Simulation summary

Within HSE06 hybrid DFT, monoclinic Ir2Ag5 (space group C2/m, #12) is found to have a formation energy from the elements of 0.38 eV per atom.
tetragonal palladium tetrachloride (space group I41md, #109) was studied in r2SCAN+SOC, where its formation energy from the elements equals -0.40 eV per atom.
hexagonal LaZnSi (space group P63/mmc, #194) was studied in HSE06 hybrid DFT, where its formation energy from the elements equals -0.72 eV per atom.
Within r2SCAN meta-GGA, tetragonal Ba2Sr7CaMg2 (space group I4mm, #107) is found to have a formation energy from the elements of 0.00 eV per atom.
Within r2SCAN meta-GGA, trigonal ZrTi5N6 (space group P-3m1, #164) is found to have a formation energy from the elements of -1.92 eV per atom.
monoclinic MgSbTe2Br (space group C2/m, #12) was studied in DFT-LDA (remark: doubtful: it includes the strain energy of another functional's geometry), where its formation energy from the elements equals -0.67 eV per atom.
Within r2SCAN meta-GGA, tetragonal Ti3Li (space group P4/mmm, #123) is found to have a formation energy from the elements of 0.17 eV per atom.
Within DFT (PBEsol), orthorhombic Ta2Al3Sn (space group Fmmm, #69) is found to have a formation energy from the elements of 0.05 eV per atom.